Calculated properties

| crystal | symmetry | case | theory | remark | result | expt. |
|---|---|---|---|---|---|---|
| magnesium cyanamide(110) surface | I-42d | film thickness 9.5 Å | DFT-HSE06 | doubtful: the cells may differ in a second way, such as a distortion that only some of them made, so their differences needn't come from the stated change | mean distance to the nearest neighbour 1.409 Å; distance between the film's outermost nuclei 7.694 Å | - |
| HfPt<sub>2</sub>Se<sub>4</sub>S<sub>2</sub> | P1 | - | rev-vdW-DF2 | - | density 8.070 g/cm³; mean distance to the nearest neighbour 2.487 Å; mean distance from S to its 3 nearest neighbours 2.464 Å | - |
| ordered Hg<sub>0.5</sub>Zn<sub>0.5</sub>Se | Pmn2<sub>1</sub> | neutral Se vacancy (V<sub>Se</sub>) (next to 1 Hg and 3 Zn), 32-atom supercell, referenced to the pure elements | DFT-r2SCAN | - | formation energy 2.1 eV | - |
| layered perovskite distrontium ruthenate | I4/mmm | Sc incorporated on the Ru sublattice (Sc<sub>Ru</sub>), substitution level 1/5 | DFT-PBEsol | - | density of states within about 0.4 eV of the Fermi level 0.416 states/eV per atom | - |
| TaVW<sub>4</sub> | P4/mmm | neutral Ta antisite on the W site (Ta<sub>W</sub>) (next to 4 Ta, 1 V and 9 W), 24-atom supercell, referenced to the pure elements | LAK | doubtful: it includes the strain energy of another functional's geometry | formation energy 0.4 eV | - |
| calcium nitride hydride | R-3m | neutral Ca vacancy (V<sub>Ca</sub>), supercell size: 28 atoms | DFT-PBEsol | - | net spin moment of the cell 2 μB; largest spin moment on one atom 0.467 μB | - |
| Np<sub>2</sub>Rh<sub>2</sub>In | P4/mbm | - | MACE-MPA-0 (machine-learned potential) | - | volume 21 Å³/atom | - |
| In4NAs3 | Amm2 | Ge substituting for As (site 1 of 2), 1 in 12 | PET-OMat-S (machine-learned potential) | - | substitution energy 1.1 eV | - |
| Ti2MoFe | P4/mmm | - | DFT-r2SCAN | - | volume 14 Å³/atom | - |
| Ni5Cu3In4 | P3m1 | Au substituting for Cu (next to 5 In and 9 Ni), 1 in 9 | GAM | doubtful: it includes the strain energy of another functional's geometry | substitution energy 0.3 eV | - |
| NiAu<sub>2</sub>Sn<sub>4</sub> | C2/m | - | PET-OMat-S (machine-learned potential) | without LO-TO splitting | highest zone-center phonon 193 cm-1 | - |
| HfAs | R3m | neutral As vacancy (V<sub>As</sub>) (site 2 of 2), 28-atom host supercell, Hf-rich regime | DFT-HSE06 | doubtful: it includes the strain energy of another functional's geometry | formation energy 1.4 eV | - |
| kesterite copper zinc germanium sulfide | - | Nb incorporated on the Ge sublattice (Nb<sub>Ge</sub>), substitution level 1/4 | TM | - | net spin moment of the cell 1 μB; largest spin moment on one atom 0.699 μB | - |
| indium(III) sulfide | R-3c | Au incorporated on the In sublattice (Au<sub>In</sub>), substitution level 1/12 | r2SCANh | - | theoretical widest gap near the Fermi level 1.381 eV; theoretical gap between filled and empty levels 1.381 eV | undoped In2S3 (I41/amd): band gap = 2.1 eV |
| YNi4Sb2 | P42/mnm | - | PET-OMat-S (machine-learned potential) | without LO-TO splitting | highest zone-center phonon 242 cm-1 | - |
| BeZn<sub>2</sub>Te<sub>2</sub>Se | Cm | - | DFT-r2SCAN | - | electron effective mass 0.18 m_e | - |